Computed values

tetragonal TaGeAs (P4/nmm, tetragonal) / r2SCAN / magnetic moment: 0.0 μB/atom
tetragonal strontium bismuth aluminum oxide SrBi2Al2O7 (I4/mmm, tetragonal) / r2SCAN / density: 7.36 g/cm³ / cohesive energy: 5.11 eV/atom
Th4NbMoC4 (Cm) / r2SCAN / energy above competing phases: 78 meV/atom / states at Fermi level: 0.62 per eV per atom
rhombohedral LiPCl6 (R-3, rhombohedral) / r2SCAN+rVV10 / calculated band gap: 2.3 eV
tetragonal cesium gold oxide CsAuO (I4/mmm, tetragonal) / r2SCAN+rVV10 / change of the mean refractive index with pressure: 29.04 10⁻³ per GPa / largest stress-optic coefficient: 24.8 per TPa / largest acousto-optic figure of merit for longitudinal sound: 56.36 10⁻¹⁵ s³/kg / largest Brillouin figure n⁷p²/ρv: 370 10⁻⁹ m² s/kg
CsLa(SO4)2 (P21/c) / r2SCAN, of the electrons alone, at long wavelengths / refractive index: 1.626 / birefringence: 0.096
tetragonal calcium ruthenium phosphide CaRu2P2 (I4/mmm, tetragonal) / PBEsol / magnetic moment: 0.0 μB/atom
TlBa2TeO6 (Fm-3m), wavelength: 633, thickness: 200 / PBEsol, for the best-conducting or the mean polarisation / energy of the lowest plasmon for the best-conducting or the mean polarisation: 1.11 eV / photon energy at which transitions between bands give an ε2 of 1 for the best-conducting or the mean polarisation: 1.12 eV
TiNb2Sn (F-43m) / r2SCAN / density: 8.02 g/cm³ / cohesive energy: 5.40 eV/atom
orthorhombic Si2CN2H2 (Cmc2_1, orthorhombic) / r2SCAN+D4 / field gradient Vzz at N: -4.36 10²¹ V/m² / asymmetry η of the gradient at N: 0.06 / frequency of ¹⁴N's highest NQR line: 1.649 MHz
tetragonal CsGaOBr2 (P-4, tetragonal) / r2SCAN / density: 3.81 g/cm³ / energy above competing phases: 99 meV/atom / cohesive energy: 3.51 eV/atom
orthorhombic LaO(IO3) (Pca2_1, orthorhombic) / r2SCAN+D4 / formation energy: -1.9 eV/atom
HfCrB4 (Cmmm) / time-dependent LDA / main peak of electron energy loss by TDDFT: 23.8 eV
trigonal Rb2Sr(TeO3)2 (P-3, trigonal) / r2SCAN / formation energy: -1.8 eV/atom
tetragonal sodium platinum hydride Na2PtH3 (P4_2/mmc, tetragonal) / anisotropic Eliashberg theory in PBEsol / superconducting temperature by anisotropic Eliashberg theory: 0.4 K
ScAlO3 (P63/mmc) / r2SCAN / electronic permittivity: 3.76 / lowest optical vibration at Γ: 138 cm⁻¹ / highest vibration at Γ, with the longitudinal shift: 810 cm⁻¹ / mean frequency of the polar vibrations: 288 cm⁻¹
CsZnInCl4 (Pnma) / r2SCAN+rVV10 / volume: 29 Å³/atom
rhombohedral cesium diiodobromide (R3m, rhombohedral) / r2SCAN / density: 4.30 g/cm³ / energy above competing phases: 37 meV/atom / cohesive energy: 2.15 eV/atom
orthorhombic CuHgSI (Pna2_1, orthorhombic) / r2SCAN+rVV10 / electron effective mass: 0.25 m_e
orthorhombic Bi2TeO6 (Cmce, orthorhombic) / a calculation of effective masses (r2SCAN on HSE06's structure, without spin-orbit coupling) / mean hole mass in r2SCAN: 2.70 mₑ / density-of-states mass of the electrons: 0.48 mₑ / electron mass in the lightest direction: 0.47 mₑ / electron mass in the heaviest direction: 0.50 mₑ / electrons' distance to the next band at their edge: 1.64 eV / density-of-states mass of the holes: 7.02 mₑ
tetragonal NaCuGe4Te5 (I-4, tetragonal) / HSE06 / calculated band gap: 1.2 eV
trigonal molybdenum mercury selenide MoHg5Se2 (P-3m1, trigonal) / r2SCAN+rVV10 / volume: 24 Å³/atom
hexagonal lithium palladium hydride LiPdH3 (P6/mmm, hexagonal) / r2SCAN / magnetic moment: 0.0 μB/atom
rhombohedral La4Th intermetallic (R-3m, rhombohedral) / r2SCAN+rVV10 / formation energy: 0.0 eV/atom